Computed values

Within DFT-r2SCAN, CaNi2Si (space group P63/mmc) is found to have an average on-site force constant of Ca of 61 N/m, an average on-site force constant of Ni of 151 N/m and an average on-site force constant of Si of 154 N/m. Within DFT-r2SCAN, ErRhSi (space group Pnma) is found to have an average on-site force constant of Er of 132 N/m, an average on-site force constant of Rh of 131 N/m and an average on-site force constant of Si of 148 N/m. BaLa2Se4 (space group I-42d) was studied in r²SCAN+rVV10, where its average on-site force constant of Ba equals 94 N/m, its average on-site force constant of La equals 94 N/m and its average on-site force constant of Se equals 82 N/m. Au3O2(CO3)2 (space group P21/c) was studied in DFT-r2SCAN, where its average on-site force constant of Au equals 369 N/m, its average on-site force constant of C equals 839 N/m and its average on-site force constant of O equals 358 N/m.